DFT (r2SCAN) predicts that orthorhombic ruthenium dioxide (RuO2) (space group Pbcn, orthorhombic) has an interband contribution to ε2 at 3 eV of 4.8 and an interband contribution to ε2 at 5 eV of 5.5. DFT (r2SCAN) predicts that Mg4Cu3 (space group I4/mmm) has an interband contribution to ε2 at 3 eV of 5.9 and an interband contribution to ε2 at 5 eV of 2.7. DFT (r2SCAN) predicts that hexagonal Mg2 Pd1 Si1 (space group P6_3/mmc, hexagonal) has an interband contribution to ε2 at 0.5 eV of 19, an interband contribution to ε2 at 0.75 eV of 10, an interband contribution to ε2 at 1 eV of 7.1, an interband contribution to ε2 at 1.25 eV of 9.1, an interband contribution to ε2 at 1.5 eV of 13 and an interband contribution to ε2 at 2 eV of 20. DFT (r2SCAN) gives orthorhombic In2 Mg1 Pd1 Pt2 Zr3 (space group Amm2, orthorhombic) an interband contribution to ε2 at 3 eV of 13 and an interband contribution to ε2 at 5 eV of 9.6. DFT (r2SCAN) gives orthorhombic Co1 Mg1 Si3 (space group Cmmm, orthorhombic) an interband contribution to ε2 at 3 eV of 14 and an interband contribution to ε2 at 5 eV of 12. r2SCAN+rVV10 gives La2AsS (space group R-3m) an interband contribution to ε2 at 3 eV of 5.4 and an interband contribution to ε2 at 5 eV of 6.9. DFT (r2SCAN) gives hexagonal Al1 S6 Ta3 (space group P6_3/mcm, hexagonal) an interband contribution to ε2 at 3 eV of 11 and an interband contribution to ε2 at 5 eV of 9.1. DFT (r2SCAN) predicts that tetragonal Au4 In6 Sr1 (space group I-42m, tetragonal) has an interband contribution to ε2 at 0.5 eV of 103, an interband contribution to ε2 at 0.75 eV of 65, an interband contribution to ε2 at 1 eV of 56, an interband contribution to ε2 at 1.25 eV of 38, an interband contribution to ε2 at 1.5 eV of 31 and an interband contribution to ε2 at 2 eV of 20. DFT (r2SCAN) gives tetragonal Cu5 Ni1 Zn2 (space group P4/mmm, tetragonal) an interband contribution to ε2 at 0.5 eV of 52, an interband contribution to ε2 at 0.75 eV of 22, an interband contribution to ε2 at 1 eV of 15, an interband contribution to ε2 at 1.25 eV of 18, an interband contribution to ε2 at 1.5 eV of 16 and an interband contribution to ε2 at 2 eV of 10. DFT (r2SCAN) predicts that hexagonal Al3 Ir2 Ni1 Ti3 (space group P-62m, hexagonal) has an interband contribution to ε2 at 0.5 eV of 6.1, an interband contribution to ε2 at 0.75 eV of 19, an interband contribution to ε2 at 1 eV of 45, an interband contribution to ε2 at 1.25 eV of 44, an interband contribution to ε2 at 1.5 eV of 37 and an interband contribution to ε2 at 2 eV of 26. DFT (r2SCAN) gives cubic In1 Zn2 (space group Fd-3m, cubic) an interband contribution to ε2 at 3 eV of 2.5 and an interband contribution to ε2 at 5 eV of 0.66. r2SCAN+rVV10 predicts that orthorhombic Sb2 Sr1 Zn2 (space group Amm2, orthorhombic) has an interband contribution to ε2 at 3 eV of 23 and an interband contribution to ε2 at 5 eV of 9.4. DFT (r2SCAN) predicts that SrPd3Zn2 (space group P6/mmm) has an interband contribution to ε2 at 3 eV of 6.9 and an interband contribution to ε2 at 5 eV of 4.6. DFT (r2SCAN) gives ZrNi3Zn9 (space group C2/m) an interband contribution to ε2 at 0.5 eV of 130, an interband contribution to ε2 at 0.75 eV of 82, an interband contribution to ε2 at 1 eV of 44, an interband contribution to ε2 at 1.25 eV of 26, an interband contribution to ε2 at 1.5 eV of 22 and an interband contribution to ε2 at 2 eV of 16. DFT (r2SCAN) predicts that orthorhombic B4 Nb1 Ta2 (space group Immm, orthorhombic) has an interband contribution to ε2 at 0.5 eV of 53, an interband contribution to ε2 at 0.75 eV of 40, an interband contribution to ε2 at 1 eV of 29, an interband contribution to ε2 at 1.25 eV of 25, an interband contribution to ε2 at 1.5 eV of 25 and an interband contribution to ε2 at 2 eV of 17. DFT (r2SCAN) gives cubic Cu1 Ga1 Ni2 (space group Fm-3m, cubic) an interband contribution to ε2 at 3 eV of 8.1 and an interband contribution to ε2 at 5 eV of 6.3. r2SCAN+rVV10 predicts that trigonal As3 Ca1 La2 (space group P-3m1, trigonal) has an interband contribution to ε2 at 0.5 eV of 37, an interband contribution to ε2 at 0.75 eV of 16, an interband contribution to ε2 at 1 eV of 5.8, an interband contribution to ε2 at 1.25 eV of 5.7, an interband contribution to ε2 at 1.5 eV of 5.8 and an interband contribution to ε2 at 2 eV of 5.3. DFT (r2SCAN) predicts that monoclinic Bi1 Ca2 Pd6 Sb1 (space group C2/m, monoclinic) has an interband contribution to ε2 at 3 eV of 10 and an interband contribution to ε2 at 5 eV of 4.9. DFT (r2SCAN) predicts that Dy2Al3Ge4 (space group Cmce) has an interband contribution to ε2 at 3 eV of 24 and an interband contribution to ε2 at 5 eV of 8.2. DFT (r2SCAN) gives ScRu3B4 (space group Cmcm) an interband contribution to ε2 at 3 eV of 18 and an interband contribution to ε2 at 5 eV of 13. DFT (r2SCAN) predicts that cubic Al1 Cu1 Rh1 Zr1 (space group F-43m, cubic) has an interband contribution to ε2 at 3 eV of 16 and an interband contribution to ε2 at 5 eV of 15. DFT (r2SCAN) gives cubic Cu1 In1 Sc2 (space group Fm-3m, cubic) an interband contribution to ε2 at 3 eV of 9.8 and an interband contribution to ε2 at 5 eV of 7.8. DFT (r2SCAN) gives orthorhombic Ca2 Ga3 Pd1 (space group Fmmm, orthorhombic) an interband contribution to ε2 at 0.5 eV of 38, an interband contribution to ε2 at 0.75 eV of 25, an interband contribution to ε2 at 1 eV of 25, an interband contribution to ε2 at 1.25 eV of 22, an interband contribution to ε2 at 1.5 eV of 16 and an interband contribution to ε2 at 2 eV of 12. DFT (r2SCAN) predicts that monoclinic Ga4 Ru2 Sc3 (space group C2/m, monoclinic) has an interband contribution to ε2 at 3 eV of 17 and an interband contribution to ε2 at 5 eV of 9.6.